First-principles data

- hexagonal TaNbMo4P6 (P-6m2, no. 187), P-site As (As_P) (next to 3 Mo and 3 Ta), substituted fraction x = 1/18: HSE06 substitution energy 0.89 eV
- monoclinic Cs4CdZnPb2 (C2/m, no. 12), Cd-site Au (Au_Cd), substituted fraction x = 1/4: DD-RSH-CAM (remark: doubtful) calculated width of the largest electronic gap close to EF 0.345 eV, calculated E_LUMO − E_HOMO 0.345 eV
- hexagonal CuF3 (P6_322, no. 182), neutral F vacancy (V_F), supercell size: 24 atoms: MVS (remark: doubtful: the cells may be in different spin or electronic states, so their differences needn't come from the stated change) net spin magnetization integrated over the cell 1 Bohr magnetons
- monoclinic InGaSe2 (C2/m, no. 12), sheet, 2-layer: HSE12 ionization energy 6.27 eV
- tetragonal BiSO (I4/mmm, no. 139), (100) slab, 5.9 Å thin film: r²SCAN+D3(BJ)-ATM surface formation energy 0.86 J/m^2
- W7Mo (R-3m): r²SCAN lattice parameter a 8.960 Å, lattice constant c 10.98 Å
- monoclinic K2C4N4IBr (C2/m, no. 12): LDA (remark: doubtful: it includes the strain energy of another functional's geometry) E_f 0.06 eV per atom
- Au5CuSn6 (P-31m): HSE06 calculated band-gap energy 0.00 eV
- tetragonal TiPd6In (P4/mmm, no. 123): HSE06 density of electronic states g(E) within roughly 0.4 eV on either side of the Fermi level 0.254 states/eV per atom
- orthorhombic Y4BiTe3 (Cmmm, no. 65), neutral Te antisite on the Bi site (Te_Bi), supercell size: 32 atoms, reference: pure elements: LDA (remark: doubtful: it includes the strain energy of another functional's geometry) E_form -0.61 eV
- monoclinic Zr2TaSe6 (C2/m, no. 12), sheet, thickness 1 layer: r²SCAN (remark: doubtful: it includes the strain energy of another functional's geometry) E_f -1.31 eV per atom
- Hf3Ti2Pt3 (P63/mcm), neutral B interstitial, 32-atom cell: v2-sregTM density of electronic states g(E) within roughly 0.4 eV on either side of the Fermi level 0.912 states/eV per atom